Simulation summary

Q: What does r²SCAN+rVV10 give for La2NiAgZn in P2_1/m, No. 11?
A: The volume is 23.1 Å³ per atom.